First-principles data

Compound & Symmetry & System & Functional & Remark & Result \\
\hline
(112) slab of tetragonal WSi₂ with one Ru atom substituted at the W site 5.1 Å below its Si-terminated surface & - & - & RPBE on rescaled rev-vdW-DF2 geometries & the same calculation in rev-vdW-DF2 missed its lab check on pure metals & Ru_W defect formation energy with chemical potentials from solid Ru and solid W -0.38 eV \\
bixbyite In2O3 & Ia-3 & Co on In's site, charge +1, spin 1/2, on the In site with 6 O at a mean 2.18 Å, about S6 symmetry, nucleus: In with 6 O at 2.17 to 2.21 Å, 5.07 Å from the atom with the most spin, mean of 6 alike & HSE06 hybrid DFT & - & ¹¹⁵In nuclear quadrupole coupling constant 157 MHz; ηQ 0.18; Voronoi spin population of the atom 0.000 electrons \\
monolayer WSe₂ on bilayer MoSe₂ with the bottom-to-top stacking sequence AbA BaB AcA & - & stacking order: bottom → top, anions: uppercase, in-plane lattices: strained to match & rev-vdW-DF2 with spin-orbit coupling & not checked against measurements & wavefunction weight on layer 2 from the bottom at the conduction band edge Ec 54 %; wavefunction weight on layer 3 from the bottom at the conduction band edge Ec 10 % \\
isolated neutral S–S atom pair & - & lowest-energy electronic solution found, vs. two non-interacting atoms & scalar-relativistic ωB97M-V & not checked against measurements & interaction energy at a separation of 1.6 Å -2.373 eV; interaction energy at a separation of 1.8 Å -4.427 eV \\
one Hf atom on suspended single-layer 1H-MoS₂ with a vacancy cluster of one Mo plus three nearest-neighbour S atoms, cut from the top face & - & adsorbed from below & r2SCAN+rVV10 & - & atoms-in-molecules (AIM) charge on Hf 1.65 e; μ_Hf (Hirshfeld) 0.25 μ_B; M_tot 2 μ_B; nearest-neighbor Hf–S distance 2.42 Å; nearest-neighbor Hf–Mo distance 3.13 Å \\
CHCC adsorbed on Co/Si-terminated CoSi2(110) & - & - & r2SCAN+rVV10//rev-vdW-DF2 & the same calculation in rev-vdW-DF2 missed its lab check & formation energy referenced to gas-phase CH₄ and H₂ 4.65 eV \\
brookite TiO2 with 1 Al for Ti and 1 Sb for Ti in 8 formula units & - & minimum-energy configuration among those examined, symmetry P1, at zero applied stress & r2SCAN+rVV10 & not checked against measurements; the brookite cell's phonons weren't tested & avg. bond distance for Ti 1.943 Å; effective coordination number of Ti 5.7; avg. bond distance for Al 1.904 Å; effective coordination number of Al 6; avg. bond distance for Sb 1.976 Å; effective coordination number of Sb 6 \\
InGaZnO4 & P2/m & Zn on Ga's site, with its cations ordered, in its lowest form at each charge & HSE06 hybrid DFT & not checked against measurements & trace of the relaxation volume tensor for q = -1, EF at the VBM 2.0 Å^3; relaxation volume in charge state -1 with the Fermi level at the conduction band minimum -1.7 Å^3; sensitivity of the defect formation energy to biaxial tensile strain in the (001) plane, charge state -1, electron chemical potential at the VBM -86 meV/%; ∂E_form/∂ε for [100] uniaxial loading with free lateral relaxation, tensile strain positive, charge -1, Fermi energy at the VBM -11 meV/% \\
wurtzite AlN & No. 186 & chromium replacing aluminum & DD-RSH-CAM & less sure for a partly filled d or f shell; this method missed its lab check & (+/0) charge transition level above the VBM 2.49 eV; (+/0) charge transition level below the CBM 3.91 eV; (0/-) charge transition level above the VBM 3.98 eV; (0/-) charge transition level below the CBM 2.41 eV; (-/2-) charge transition level above the VBM 6.00 eV; (-/2-) charge transition level below the CBM 0.39 eV \\
Ge & Fd-3m & in shear on (110) along [1-10], other stresses relaxed & r2SCAN meta-GGA & - & shear component of the Cauchy stress at an imposed shear strain of 21% 6.61 GPa; shear component of the Cauchy stress at an imposed shear strain of 24.5% 7.00 GPa; shear component of the Cauchy stress at an imposed shear strain of 28% 7.15 GPa; shear component of the Cauchy stress at an imposed shear strain of 31.5% 7.27 GPa; shear component of the Cauchy stress at an imposed shear strain of 35% 7.18 GPa; shear component of the Cauchy stress at an imposed shear strain of 38.5% 7.03 GPa \\
PtAl2 & Fm-3m & fluorite-type structure, in shear on (001) along [100], other stresses relaxed & GGA-PBEsol & past the first instability in r2SCAN & shear component of the Cauchy stress at an imposed shear strain of 9.6% 3.15 GPa; shear component of the Cauchy stress at an imposed shear strain of 10.5% 3.08 GPa; shear component of the Cauchy stress at an imposed shear strain of 14% 1.46 GPa \\
the gas-phase reaction AlH3(NH2Me) → AlH3 + MeNH2 & - & - & ωB97M(2)//PBE0-D3(BJ) & this method missed its lab check & bond dissociation enthalpy, ΔH_298 127.8 kJ mol⁻¹ \\
3C-SiC & F-43m & H on C's site, charge +1, H relaxed off the site, like an interstitial beside a vacancy, no free-carrier scattering, 1e20 defects/cm³ & PBEsol (partly with r2SCAN force constants) + T-matrix and Boltzmann transport & the same calculation in r2SCAN missed its lab check on dopants that give free carriers; the defect's scattering is probably a little low; may not be converged in the phonon mesh; from a small supercell, whose images affect the defect strongly & lattice thermal conductivity at room temperature with a boundary scattering length of 20 nm 27.9 W/(m K); lattice thermal conductivity at room temperature with a boundary scattering length of 100 nm 55.3 W/(m K); lattice thermal conductivity at room temperature with a boundary scattering length of 1000 nm 83.4 W/(m K) \\
gas-phase ion-pair formation e⁻ + InMeF → InF⁻ + CH3⁺ + e⁻ & - & - & CCSD(T)//ωB97X-D3(BJ) & not checked against measurements & thermochemical reaction threshold ΔE(0 K) 10.04 eV \\
BCl₃ on β-Si₃N₄(0001) with surface coverages of 6.0 NH₂/nm² and 6.0 NH/nm² & - & undissociated, 0.67 molecules/nm² & ωB97M-V//r2SCAN+rVV10 & not checked against measurements & adsorption energy E_ads (negative = exothermic) -1.73 eV \\
freestanding HfO₂ membrane with (101) faces and 8 cation layers, derived from the polar oIII polymorph (Pca2_1) & - & polar axis c, with 1 × (3 O replaced by 2 N) on each face per 36 Å² cell, faces named by its polarization as cut & r2SCAN+rVV10 & not checked against measurements; the film left that phase as it relaxed, and what it became depends on the search & average metal–oxygen bond distance for O bonded to 3 cations at the negatively poled surface 2.13 Å; mean atoms-in-molecules (AIM) charge per O atom bonded to 3 cations at the negative (P−) polar face -1.33 e \\
diamond (C) & - & complex of an oxygen substitutional and the vacancy, charge -1, spin 3/2, about Cs symmetry, nucleus: C with 4 C at 1.54 to 1.56 Å, 4.71 Å from the atom with the most spin, mean of 2 alike & DD-PBE0 on HSE06 geometries & the ground state is unsure & isotropic HFCC for ¹³C 9.56 MHz; axial component b of the carbon-13 hyperfine tensor (A∥ = a + 2b) 1.28 MHz; Voronoi spin population of the atom 0.029 electrons \\
gaseous Ru(EtCp)Me⁻ & - & doublet, anion of: (ethylcyclopentadienyl)(methyl)ruthenium & B2GP-PLYP-D3(BJ)//ωB97X-D3(BJ) & a ground state's spin is unsure & quartet–doublet electronic energy gap (EQ − ED) 0.32 eV \\
a-In–Ga–Zn–O with cation ratio In:Ga:Zn = 2:1:1 & - & O atom (bonded to 2 In, 1 Ga and 1 Zn; 2.92 Å from the defect) at interstitial H (charge -1; as H on metal; nearest metals Ga at 1.8 Å, In at 2.0 Å, Zn at 2.5 Å, In at 3.1 Å and Ga at 3.2 Å) & r2SCAN meta-GGA & such values missed their lab check; a learned potential made the glass; usually not the lowest form at this charge & ¹⁷O NMR quadrupolar coupling parameter C_Q 3.17 MHz; asymmetry parameter η of the electric field gradient tensor 0.58 \\
rock-salt NbC & No. 225 & - & r2SCAN meta-GGA & not checked against measurements & (ħω_p)² 58.7 eV² \\
ruthenium adatom on iridium (111) & - & not reacted with the substrate & RPBE & the same calculation in r2SCAN+rVV10 missed its lab check & adsorption energy relative to the isolated gas-phase atom (positive = exothermic) 4.30 eV \\
HCN adsorbed on Si-terminated hexagonal MoSi2(10-11) & - & - & optB88-vdW//rev-vdW-DF2 & the same calculation in rev-vdW-DF2 missed its lab check & E_ads (negative if bound) -2.04 eV; formation energy taking CH₄(g), NH₃(g) and H₂(g) as reference states 1.06 eV \\
NO-covered Si-terminated C49-TiSi₂(021) surface (cell axes a < c < b) & - & periodic surface cell of 1.36 square nanometres & rev-vdW-DF2 & not checked against measurements; at best metastable in rev-vdW-DF2 & E_ads per adsorbate at 3.7 nm⁻² (average, negative = bound) -2.65 eV \\
the aqueous equilibrium [ZrCl2(OH)2(H2O)2] ⇌ [ZrCl2(OH)3(H2O)]⁻ + H⁺ & - & - & DLPNO-CCSD(T)/CBS//B3LYP-D4 plus ωB97M-V/SMD solvation with no outer waters and a literature proton hydration energy & the same calculation in ωB97M-V/SMD missed its lab check; the method's mean absolute error on like measurements is 4.4 log units & pK_a at 25 °C 5.9 \\